Computed values

## bare Ru(0001) versus 4H-SiC(0001), with one OH on each top Si atom, initial uptake of tricarbonyl(trimethylenemethane)ruthenium after the inhibitor aniline (100 Pa; a layer with a one-molecule gap in each cell wherever it stays), 10 Pa precursor partial pressure
transition-state theory on optB88-vdW//r2SCAN+rVV10 (no better than guessing on published processes) results
remark: r2SCAN+rVV10 missed its lab check on sticking probabilities; first steps on ideal surfaces, not a film's selectivity; this approach missed its lab check on selectivity; uptake on Ru(0001) may be too high; uptake on hydroxylated SiC may be too high
log₁₀(r(Ru(0001))/r(hydroxylated SiC)), T = 150 °C: 18.7
log₁₀(r(Ru(0001))/r(hydroxylated SiC)), T = 250 °C: 15.8
log₁₀(r(Ru(0001))/r(hydroxylated SiC)), T = 350 °C: 13.9